| crystal | space group | case | method | remark | result |
|---|---|---|---|---|---|
| CaGe3Se4 | #1 | - | B3LYP | - | static k value 21.7 |
| NaLiCa4Sb2O2 | #123 | - | G0W0 from r2SCAN (with r2SCAN's spin-orbit coupling added) | - | smallest direct bandgap in single-shot GW (G₀W₀) with spin–orbit effects 1.75 eV; calculated Eg,dir − Eg (G0W0+SOC) 0.00 eV |
| tantalum beryllium boride (TaBeB) | #119 | - | r2SCAN | - | enthalpy of formation -0.71 eV/atom |
| zinc molybdenum oxide (Zn3MoO4) | #131 | - | r2SCAN+U | - | crystallographic density Dx 5.93 g cm⁻³; E_hull (compound itself excluded from the hull) 79 meV/atom |
| SrThAs2 | R-3m | temperature: 300, grain: 50 | r2SCAN+rVV10 | - | lattice thermal conductivity κL in the c direction at 300 K from the phonon BTE with the r2SCAN functional 6.07 W/mK; lattice thermal conductivity relative to bulk for a grain size of 50 nm at 300 K (dispersion-corrected r2SCAN) 52 % |
| YTcRu intermetallic | #63 | (112) slab | r2SCAN | - | vacuum work function 3.33 eV |
| (001)-oriented PtB5P7O26 surface | #3 | - | r2SCAN | may be polar | surface energy 1.84 J m⁻² |
| sodium lithium palladium hydride (NaLiPdH6) | #216 | - | r2SCAN+rVV10 | - | average volume per atom 9.3 A^3/atom |
| Ti4Se3S | #187 | - | r2SCAN | - | net magnetic moment μ 0.00 μB per atom |
| 2H-GeSi | - | temperature: 300 | Boltzmann equation in r2SCAN | - | r2SCAN direction-averaged lattice thermal conductivity κL at 300 K 111.5 W/mK; lattice thermal conductivity along the least conductive direction at 300 K (BTE, r2SCAN) 97.88 W/mK; κL,max/κL,min at 300 K (r2SCAN, BTE) 1.21; r2SCAN Boltzmann-equation mean phonon linewidth relative to frequency at 300 K 0.16 %; wave-like tunneling fraction of the lattice thermal conductivity at 300 K from the Boltzmann transport equation with r2SCAN 0.03 % |
| KTa2RuTe3 | Pm | - | vdW-DF3-opt2 | - | average volume per atom 26.5 A^3/atom |
| ThReCo intermetallic | #74 | (301) slab | r2SCAN | - | surface energy 1.83 J m⁻² |
| calcium thorium tantalum oxide (CaThTa2O8) | #5 | - | PBEsol | - | average volume per atom 12.8 A^3/atom |
| WMoTc2 intermetallic | #225 | - | r2SCAN | - | average volume per atom 15.1 A^3/atom |
| LiW2O4Br5 | #9 | NM calculation | r2SCAN+rVV10 | - | crystallographic density Dx 5.14 g cm⁻³; cohesive energy (E_coh) 4.66 eV/atom |
| LiBeCr(PO4)2 | #143 | - | r2SCAN+U | - | enthalpy of formation -2.57 eV/atom |